First-principles data

ordered Mg₀.₅Cd₀.₅Cl₂ in R-3m, #166; optB86b-vdW; volume per atom 24 Å³/atom
NbTeI in R3m; r²SCAN+rVV10 with independent particles and G0W0's gap; high-frequency dielectric constant ε_∞ in the independent-particle approximation 13.35; spread in the absorption edge across light polarizations 0.08 eV
LiHg₂TaF₈ in C2/c, #15; HSE06 hybrid DFT; volume per atom 18 Å³/atom
TiBeC in P-6m2; r2SCAN meta-GGA; electrical resistivity due to phonon scattering at 300 K in the direction of highest conductivity, calculated with r²SCAN 11.97 uOhm cm; resistivity anisotropy ρ_max/ρ_min (r2SCAN) 1.08; phonon contribution to the resistivity at 77 K (Ziman formula, r2SCAN meta-GGA) 0.47 uOhm cm; r2SCAN phonon-limited TCR at 300 K 0.51 % per K; r2SCAN Drude scattering time τ at 300 K 86.7 fs; unscreened plasma frequency ω_p from the r²SCAN functional 2.11 eV